DFT results

Within DFT-r2SCAN, the (001) surface of Mn6FeCo5 (space group Immm) (5.9 Å film) (remark: doubtful) is found to have a work function of 4.43 eV. Within DFT-PBEsol, HfS₄Sn (space group Imma, orthorhombic) is found to have a volume of 22.8 Å³/atom. Germanium at the gallium position (site 1 of 3) in Au₃Ga₄La₂Zn (space group P-4m2, tetragonal) (1 in 16) was studied in r2SCAN+SOC, where its density of states within about 0.4 eV of the Fermi level equals 0.413 states/eV per atom. Ga substituting for Sn in SnH2F2 (space group P21) (1 in 6) was studied in rVV10, where its net spin moment of the cell equals 1 μB. Neutral aluminum on the zirconium site (14-fold site) in Ag₂AlInPd₂Zr₂ (space group P-4m2, tetragonal) (32-atom cell) was studied in DFT-HSE06, where its density of states within about 0.4 eV of the Fermi level equals 0.348 states/eV per atom. Within DFT-HSE06, BCu₂GaS₄ (space group C2, monoclinic) is found to have a calculated band gap of 3.13 eV. Within HISS, HgI₂Pb₂S₂(010) (space group C2/m, monoclinic) (6.6 Å film) is found to have a calculated band gap of 2.89 eV. Indium at the germanium position (site 1 of 6) in Ge₁₅Sn (space group P-42m, tetragonal) (6.67% In) was studied in GFN1-xTB (tight binding), where its density of states within about 0.4 eV of the Fermi level equals 0.183 states/eV per atom. Within SG4, the (010) surface of CaNb2O6 (space group C2/m) (5.7 Å film) (remark: doubtful: it includes the strain energy of another functional's geometry) is found to have a surface energy of 0.90 J/m2. AlCoLa (space group P2₁/c, monoclinic) was studied in HSE12, where its calculated band gap equals 0.00 eV. A neutral mercury interstitial in Hg₃MgTe₆Zn₂ (space group P3m1, trigonal) (36-atom cell) was studied in DFT-HSE06, where its calculated widest gap near the Fermi level equals 0.513 eV and its calculated gap between filled and empty levels equals 0.513 eV. Pt₅Se₉Te (space group P3m1, trigonal) was studied in r2SCAN+D3(BJ), where its density of states within about 0.4 eV of the Fermi level equals 0.252 states/eV per atom. Within DFT-PBEsol, Br₃FeTl(001) (space group Pnma, orthorhombic) (7.5 Å film) is found to have a work function of 4.60 eV. Hf₅N₂Zr₂(010) (space group C2/m, monoclinic) (4.4 Å film) was studied in DFT-HSE06 (remark: doubtful: it includes the strain energy of another functional's geometry), where its surface energy equals 1.56 J/m2. Within PET-OMat-S (machine-learned potential), Li substituting for P (site 4 of 5) in BeP2 (space group C2/c) (1 in 32) is found to have a substitution energy of 1.95 eV. AgC₂Rb(110) (space group P4/mmm, tetragonal) (15.8 Å film) was studied in DFT-PBEsol, where its surface energy equals 0.14 J/m2.